When Ta₂Re (I4/mmm) (at the lattice parameters of Ta₂Cr) is calculated with PBEsol, the density of states within about 0.2 eV of the Fermi level is 0.333 states/eV per atom, the mean Fermi velocity is 8.409 10⁵ m/s, the shear modulus (Hill average) is 156.1 GPa, the Young's modulus (Hill average) is 406.1 GPa, the elastic constant C11 is 573.5 GPa and the elastic constant C12 is 237.4 GPa. When CdSnAs₂ (Cm) is calculated with PBEsol (remark: doubtful: it relaxed to a cell whose proportions differ from the given one's by over 8%), the energy of formation is 0.0 eV/atom. Experiment gives CdSnAs2 (I-42d) a formation enthalpy of -60.7 kJ/mol. When BaCu₂FeS₄ (I4̄2m) is calculated with r2SCAN, the density of states within about 0.2 eV of the Fermi level is 0.374 states/eV per atom, the spin polarisation near the Fermi level is 78.58 % and the largest spin moment on one atom is 3.579 μB. When In₃GaPAs₃ (Cm) (-1% equibiaxial strain in (001)) is calculated with GW (G0W0 from r²SCAN), the calculated smallest direct gap is 0.660 eV.